DFT results

At the GGA-PBEsol level, rock-salt NaBr (Fm-3m) (+2% uniaxial strain along [110]) shows a CBM effective mass of 0.31 m₀.
According to TASK, ordered Cd0.75Zn0.25S0.75Se0.25 (Pm) has a CBM effective mass of 0.20 m₀.
At the HSE12 level, Tl2AlH5 (P4/mmm) shows a CBM effective mass of 0.25 m₀.
According to GGA-PBEsol, AsLuO8PY (I-4m2) has a CBM effective mass of 0.55 m₀.
According to GGA-PBEsol, Ca4HgO5 (I4/m) has a CBM effective mass of 0.40 m₀.
According to LDA, ordered Sc0.25Ga0.5Al0.25N (I-4) has a CBM effective mass of 0.41 m₀.
At the MS-B86bl level, AsBiO6Sc2 (R3m) shows a CBM effective mass of 0.75 m₀.
According to HSE06+D3(BJ), Br4Cl3I (Imm2) (remark: doubtful: it relaxed to a cell whose proportions differ from the given one's by over 8%) has a CBM effective mass of 1.25 m₀.
According to AK13, F8HgSb2 (C2/m) has a CBM effective mass of 1.91 m₀.
According to r²SCAN, K2S3SeSnTh (Pm) has a CBM effective mass of 0.86 m₀.
At the r²SCAN level, Pb6S5Se (C2/m) (remark: doubtful) shows a CBM effective mass of 0.17 m₀.
According to LDA, CsH6LuRu (F-43m) has a CBM effective mass of 1.30 m₀.
At the rSCAN level, YRhH6 (R-3m) shows a CBM effective mass of 0.53 m₀.
According to GGA-PBEsol, C4Ge3Ti (P3m1) has a CBM effective mass of 0.68 m₀.
According to GGA-PBEsol, Br2HfI4Tl2 (C2/m) has a CBM effective mass of 0.95 m₀.
At the GGA-PBEsol level, ZnCd5S4Se2 (Cm) shows a CBM effective mass of 0.10 m₀.
According to SOGGA, O3TiZn (Cmc21) (remark: doubtful) has a CBM effective mass of 2.02 m₀.
According to r²SCAN, GeHfO8Si2 (Cmm2) has a CBM effective mass of 0.48 m₀.
According to GGA-PBEsol, BaNO2Ta (P4mm) has a CBM effective mass of 0.45 m₀.
At the LDA+SOC level, Li2NaP (R3m) shows a CBM effective mass of 0.17 m₀.
At the rSCAN level, Cl4I2Tl2Zr (C2/m) shows a CBM effective mass of 1.75 m₀.
According to AM05, BaBrCaP (R3m) has a CBM effective mass of 0.52 m₀.
At the GGA-PBEsol level, ClI2Rb3 (Cmcm) shows a CBM effective mass of 0.35 m₀.
According to N12, B4BiPSb2 (R3m) (remark: doubtful: the gap is so narrow that the bands may be inverted) has a CBM effective mass of 0.39 m₀.